We ran r2SCAN+rVV10 on tBuNH2 adsorbed on amorphous HfO2 with 6.7 OH per nm² (coverage 0.84 per nm², intact) (remark: one small patch, and a learned potential made the glass) and found that its length of the shortest adsorbate-to-surface N-Hf bond is 2.44 Å and its maximum adsorption-induced C–N bond length change is 0.021 Å.